Simulation summary

| Compound | Symmetry | Functional | Result |
|---|---|---|---|
| C<sub>8</sub>H<sub>18</sub>N<sub>2</sub>O<sub>4</sub> | #12 | HSE06+D3(BJ) | theoretical E<sub>gap</sub> 6.8 eV |
| C<sub>24</sub>H<sub>15</sub>F<sub>6</sub>O<sub>8</sub>SbS<sub>8</sub> | #2 | r2SCAN+rVV10 | ΔE<sub>f</sub> -0.5 eV atom⁻¹ |